DFT results

We ran r2SCAN+D3(BJ) on ordered GaP0.5Sb0.5 (P3m1, trigonal) (P3m1-ordered, unlike-pair fraction 12%) (remark: doubtful: it includes the strain energy of another functional's geometry) and found that its E_rel (reference: P3m1 ordering, 25% unlike pairs) is -2.464 meV atom⁻¹.